Calculated properties

Formula; Symmetry; System; Functional; Result
HfN6Nb3Ti2; #12; ε_[001] = -2%, uniaxial; DFT (PBEsol); "lattice parameter a 13.41 Å; lattice constant b 3.096 Å; unit-cell edge length c 6.054 Å; D_calc 8.637 g/cm³; mean distance to the closest neighbouring atom 2.131 Å; smallest first-neighbour distance of niobium 2.148 Å"
InAlPAs; R3m; +2% biaxial strain in the (0001) plane; PBEsol+D3(BJ); cell volume per atom 24.1 Å^3/atom